DFT results

The reaction O-H* + HfCl4 → O-HfCl3* + HCl at a full inhibitor layer of 3-hexyne (bound by hexyne + H* → C6H11*; 2.7 per nm²) on amorphous TiO2 with 4.1 OH/nm² (simulation cell cross-section 1.46 nm²) was studied in HSE06-D3(BJ)//r2SCAN+rVV10 (remark: not checked against measurements; a higher saddle may lie on the way; an unconfirmed saddle; one patch of a glass that a learned potential made), where its transition-state energy (relative to the separated reactants) equals -1.22 eV, its activation barrier (from the adsorbed state) equals 0.89 eV and its shift of the transition-state energy by the inhibitor (inhibited less uninhibited surface, each at its best site) equals 0.45 eV.
Within r2SCAN+rVV10, the reaction RuO4 → RuO4* (in which the surface's Si-N bond parts) at a full inhibitor layer of butanoic acid (bound by nPrCOOH + NH2* → C4H7O2* + NH3; 4.3 per nm²) on a-Si3N4 with 4.3 NH2/nm² and 4.3 NH/nm² (simulation cell cross-section 1.16 nm²) (remark: not checked against measurements; from a constrained structure, not a true saddle; its edge-sharing tetrahedra may be unusually reactive; its electronic state is in doubt; one patch of a glass that a learned potential made; the slab has a lower form) is found to have a transition-state energy (relative to the separated reactants) of 4.56 eV, an activation barrier (from the adsorbed state) of 5.16 eV and a shift of the transition-state energy by the inhibitor (inhibited less uninhibited surface, each at its best site) of 4.16 eV.
The reaction [C4H12NSi]* + RuCpEt(CO)2 → [C4H12NSi]Ru(C5H5)Et(CO)* + CO (RuCpEt(CO)2 = dicarbonyl(cyclopentadienyl)(ethyl)ruthenium) at a full inhibitor layer of bis(dimethylamino)dimethylsilane (bound by SiMe2(NMe2)2 + H* → SiC4H12N* + C2H7N; 0.7 per nm²) on methylated a-SiO2 slab modeling SiOCH, bearing 2.8 Si-CH3 groups and 1.4 OH groups per nm² (simulation cell cross-section 1.45 nm²) was studied in ωB97M-V//r2SCAN+rVV10 (remark: not checked against measurements; from a constrained structure, not a true saddle; one patch of a glass that a learned potential made; the slab may have a lower form), where its transition-state energy (relative to the separated reactants) equals 1.71 eV and its activation barrier (from the adsorbed state) equals 2.46 eV.
The reaction [C2H5O]* + Hf(NMe2)4 → NMe2* + [C2H5O]Hf(NMe2)3 (Hf(NMe2)4 = tetrakis(dimethylamido)hafnium) at a full inhibitor layer of ethanol (bound by EtOH + OH* → C2H5O* + H2O; 5.4 per nm²), less one molecule per cell, on amorphous Al2O3 with 7.2 OH per nm² (1.11 nm² cell) was studied in HSE06-D3(BJ)//r2SCAN+rVV10 (remark: not checked against measurements; from a constrained structure, not a true saddle; one patch of a glass that a learned potential made; the slab has a lower form), where its transition-state energy (relative to the separated reactants) equals 0.36 eV and its activation barrier (from the adsorbed state) equals 1.30 eV.
The reaction MoO2Cl2 → MoO2Cl* + Cl* at a full inhibitor layer of aniline (bound by aniline → C6H6N* + ½ H2; 2.0 per nm²), less one molecule per cell, on bare (110) face of tungsten (simulation cell cross-section 1.48 nm²) was studied in optB88-vdW//r2SCAN+rVV10 (remark: not checked against measurements; an unconfirmed saddle), where its transition-state energy (relative to the separated reactants) equals -4.87 eV.
The reaction ZrCl4 → ZrCl3* + Cl* on amorphous HfO2 with 6.7 OH/nm² (simulation cell cross-section 1.19 nm²) was studied in HSE06-D3(BJ)//r2SCAN+rVV10 (remark: r2SCAN+rVV10 missed its lab check on barriers; one patch of a glass that a learned potential made), where its transition-state energy (relative to the separated reactants) equals -2.00 eV.
Within optB88-vdW//r2SCAN+rVV10, the reaction Mo(cht)(CO)3 → C10H7MoO3* + H* (by C-H scission, on the surface's metal atoms; Mo(cht)(CO)3 = tricarbonyl(cycloheptatriene)molybdenum) at a full inhibitor layer of acetic acid (bound by AcOH → C2H3O2* + ½ H2; 5.6 per nm²) on bare TiN(100) (1.78 nm² cell) (remark: not checked against measurements; from a constrained structure, not a true saddle) is found to have a transition-state energy (relative to the separated reactants) of 3.31 eV, an activation barrier (from the adsorbed state) of 4.05 eV and a shift of the transition-state energy by the inhibitor (inhibited less uninhibited surface, each at its best site) of 3.76 eV.
Within r2SCAN+rVV10, the reaction Ru(cymene)(chd) → Ru(cymene)* + chd (with one of the surface's OH pulled off it and onto the Ru in the product's settled form; Ru(cymene)(chd) = (1,3-cyclohexadiene)(p-cymene)ruthenium) on Cu2O(100) slab with 5.6 bridge-bonded OH per nm² (native Cu oxide model) (simulation cell cross-section 1.43 nm²) (remark: this method missed its lab check on barriers; a higher saddle may lie on the way; a lower path may exist; the saddle may be that of another motion) is found to have a transition-state energy (relative to the separated reactants) of 1.23 eV.
The reaction Zr-O + H2 → Zr-H + H-O of one molecule with one Zr-O bond in glassy ZrO2 (one bond selected for low ETS, r = 2.07 Å, CN(attacked Zr) = 6 O, CN(leaving O) = 3 Zr, θ(Zr–O–Zr) = 126° and 129° relative to the bond) was studied in rev-vdW-DF2 on r2SCAN+rVV10 geometries (remark: barely checked against measurements; a learned potential made the glass; other bonds change too; probably about 0.2 eV too low, to judge by coupled cluster on molecules; the search is unsure in glasses with a metal; the attacked bond doesn't fully break; a higher saddle may lie on the way), where its transition-state energy (relative to the free gas and the empty glass) equals 0.92 eV and its activation barrier (from the molecule's lowest state beside the bond) equals 0.37 eV.
The reaction Si-O + H2O → Si-OH + H-O of one molecule with one Si-O bond in glassy Hf2Si2O5N2 (single site chosen for low TS energy: bond length 1.64 Å, attacked Si bound to 3 O and 1 N, leaving O bound to 1 Si and 2 Hf at 90° and 138° to the reacting bond) was studied in PBE0-D3(BJ) on r2SCAN+rVV10 geometries (remark: barely checked against measurements; a learned potential made the glass; other bonds change too; probably about 0.2 eV too low, to judge by coupled cluster on molecules; the search is unsure in glasses with a metal; the attacked bond doesn't fully break), where its transition-state energy (relative to the free gas and the empty glass) equals -0.04 eV.
Within r2SCAN+rVV10, the reaction [C6H13S]* + Hf(NMe2)4 → NMe2* + [C6H13S]Hf(NMe2)3 (Hf(NMe2)4 = tetrakis(dimethylamido)hafnium) at a full inhibitor layer of hexanethiol (bound by HexSH → C6H13S* + ½ H2; 5.7 per nm²) on bare (0001) face of ruthenium (simulation cell cross-section 1.57 nm²) (remark: not checked against measurements; from a constrained structure, not a true saddle) is found to have a transition-state energy (relative to the separated reactants) of 6.47 eV and an activation barrier (from the adsorbed state) of 6.96 eV.
Within optB88-vdW//r2SCAN+rVV10, the reaction [C2H5O]* + Ru(tmm)(CO)3 → [C2H5O]Ru(tmm)(CO)2* + CO (Ru(tmm)(CO)3 = tricarbonyl(trimethylenemethane)ruthenium) at a full inhibitor layer of ethanol (bound by EtOH → C2H5O* + ½ H2; 5.9 per nm²), less one molecule per cell, on bare (110) face of molybdenum (simulation cell cross-section 1.54 nm²) (remark: not checked against measurements; a lower path may exist; from a constrained structure, not a true saddle; the reference layer relaxed to a lower form; the top may be a constrained point on the way into the layer) is found to have a transition-state energy (relative to the separated reactants) of 0.65 eV.
Within rev-vdW-DF2//r2SCAN+rVV10, the reaction O-H* + Ru(dmpd)2 → O-Ru(dmpd)* + Hdmpd (Ru(dmpd)2 = bis(2,4-dimethylpentadienyl)ruthenium) on amorphous MoO3 with 4.1 OH per nm² (a model of molybdenum's native oxide) (1.46 nm² cell) (remark: r2SCAN+rVV10 missed its lab check on barriers; from a constrained structure, not a true saddle; one patch of a glass that a learned potential made) is found to have a transition-state energy (relative to the separated reactants) of 0.01 eV.
Within rev-vdW-DF2//r2SCAN+rVV10, the reaction MoCl5 → MoCl4* + Cl* at a full inhibitor layer of ethanol (bound by EtOH → C2H5O* + ½ H2; 4.2 per nm²), less one molecule per cell, on bare (111) face of platinum (simulation cell cross-section 1.67 nm²) (remark: not checked against measurements; from a constrained structure, not a true saddle; the inhibitors move aside, over an unknown barrier) is found to have a transition-state energy (relative to the separated reactants) of -0.77 eV, an activation barrier (from the adsorbed state) of 0.46 eV and a shift of the transition-state energy by the inhibitor (inhibited less uninhibited surface, each at its best site) of 1.59 eV.
The reaction HfCp(NMe2)3 → C11H22HfN3* + H* (by C-H scission; HfCp(NMe2)3 = (cyclopentadienyl)tris(dimethylamido)hafnium) at a full inhibitor layer of hexafluoroacetylacetone (enol) (bound by Hhfac → C5HO2F6* + ½ H2; 2.7 per nm²), less one molecule per cell, on bare (111) face of copper (simulation cell cross-section 1.48 nm²) was studied in optB88-vdW//r2SCAN+rVV10 (remark: not checked against measurements; an unconfirmed saddle; the inhibitors move aside, over an unknown barrier), where its transition-state energy (relative to the separated reactants) equals -0.78 eV, its activation barrier (from the adsorbed state) equals 0.64 eV and its shift of the transition-state energy by the inhibitor (inhibited less uninhibited surface, each at its best site) equals -0.25 eV.
Within r2SCAN+rVV10, the reaction Si-O + H2O → Si-OH + H-O of one molecule with one Si-O bond in organosilicate glass (SiCOH) with two methyl groups to three Si (modelled as Si27C18O45H54) (at one 1.61 Å bond picked as typical, with the attacked Si bonded to 4 O, and the leaving O to 2 Si at an angle of 145° to the bond) (remark: barely checked against measurements; the glass is a bond-switching model; probably about 0.2 eV too low, to judge by coupled cluster on molecules) is found to have a transition-state energy (relative to the free gas and the empty glass) of 1.32 eV and an activation barrier (from the molecule's lowest state beside the bond) of 1.79 eV.